Crystal & Symmetry & Case & Functional & Remark & Result \\
\hline
bismuth oxyfluoride (BiOF) & P3m1, no. 156 & - & r²SCAN+D3(BJ) & - & electron effective mass 1.50 m_e \\
C$_3$H$_3$ClN$_2$O$_3$ & P2$_1$/m, no. 11 & - & LDA & doubtful: it includes the strain energy of another functional's geometry & formation energy -0.32 eV atom⁻¹ \\
GaSbO4 & C2/m & +2.25% shear strain between [010] and [001] & PBEsol & - & theoretical minimum direct band gap 1.429 eV \\
pyrochlore indium germanate & - & biaxial ε$_∥$ = -1.5%, (111) plane & HSE06 & - & a-axis length 9.686 Å; ρ 7.122 g/cc; mean nearest-neighbour distance 1.928 Å; shortest Ge nearest-neighbour distance 1.851 Å; distance from germanium to the furthest atom in its first coordination sphere 1.913 Å; ε$_{zz}$ (z normal to the (111) plane) 1.786 % \\